Simulation summary

rVV10 predicts that Ag₂Y (#139) has a volume of 22.0 Å³ per atom.
r²SCAN gives AgCo₂Zr₂ (#71) (+0.75% isotropic strain within the (001) plane) a lowest optical phonon at the zone centre (negative if imaginary) of 108.4 cm⁻¹.
GGA-PBEsol predicts that Zr4CN (Cmmm) (+2% biaxial strain in the (010) plane) has a lowest optical phonon at the zone centre (negative if imaginary) of 64.46 cm⁻¹.
GGA-PBEsol gives CuF₃ (copper(III) fluoride) (#167) (+1.2% isotropic strain within the (10-10) plane) (remark: without LO-TO splitting) a top optical phonon of 554 cm⁻¹.
r²SCAN gives In4AsSb3 (R3m) a density of states within about 0.2 eV of the Fermi level of 0.034 states/eV per atom.
GGA-PBEsol predicts that BeCd2Zn5S8 (R3m) has an elastic constant C13 of 47.90 GPa, an elastic constant C33 of 145.4 GPa, an elastic constant C44 of 24.97 GPa, a Poisson's ratio (Hill average) of 0.326, a longitudinal speed of sound in a polycrystal of 5.141 km/s and a transverse speed of sound in a polycrystal of 2.614 km/s.
MACE-MPA-0 (machine-learned potential) predicts that NbW3 (P4/mmm) has a bulk modulus of 322 GPa.
HISS predicts that cadmium thiogallate (CdGa₂S₄) has a theoretical smallest direct gap of 3.882 eV. As measured, it has a smallest direct gap of 3.44 eV (optical absorption).